DFT results

La2NiRu (space group P2_1/m)
functional: DFT-r2SCAN
nearest neighbours (Ni–Ru): 2.61 Å
nearest neighbours (La–Ru): 2.86 Å

C14H14Cu2I2N4 (space group C2/c)
functional: r²SCAN+rVV10
nearest neighbours (C–H): 1.08 Å
nearest neighbours (C–N): 1.28 Å
nearest neighbours (C–C): 1.38 Å
nearest neighbours (Cu–N): 2.03 Å
nearest neighbours (Cu–I): 2.59 Å

IrH2Cl6 (space group C2/c)
functional: r²SCAN+rVV10
nearest neighbours (H–Cl): 1.30 Å
nearest neighbours (Ir–Cl): 2.26 Å

Sc5Co2PdIn2 (space group P4/mbm)
functional: DFT-r2SCAN
nearest neighbours (Sc–Co): 2.51 Å
nearest neighbours (Sc–Pd): 2.84 Å
nearest neighbours (Co–In): 2.98 Å

ordered Na0.75Li0.25Br (space group Cmmm)
functional: r²SCAN+rVV10
nearest neighbours (Li–Br): 2.82 Å
nearest neighbours (Na–Br): 2.90 Å

Hf5Bi4 (space group I4/m)
functional: r²SCAN+rVV10
nearest neighbours (Hf–Bi): 2.98 Å
nearest neighbours (Hf–Hf): 3.13 Å

Pt2AgIn2 (space group P4/mbm)
functional: DFT-r2SCAN
nearest neighbours (Pt–In): 2.69 Å
nearest neighbours (Pt–Ag): 2.91 Å

CaPd2Au (space group P4/mmm)
functional: DFT-r2SCAN
nearest neighbours (Ca–Pd): 2.90 Å
nearest neighbours (Pd–Au): 2.90 Å